Within HSE06+D3, Sn4GeTe4Se (R3m, no. 160) is found to have a net magnetic moment μ of 0.0 μB/atom.